Calculated properties

r2SCAN+U gives Be$_3$FeO$_4$ (space group P$\bar{4}$3m) a bulk modulus of 193 GPa.